First-principles data

- tetragonal Cu2HgSnTe4 (I-42m, no. 121), substitutional vanadium impurity at the Sn site, 1 in 4: DFT-LDA (remark: doubtful: it includes the strain energy of another functional's geometry) substitution energy 0.95 eV
- Zr4C2SbAs (P-6m2), Pb substituting for As, 1 in 4: GGA-PBEsol substitution energy 2.24 eV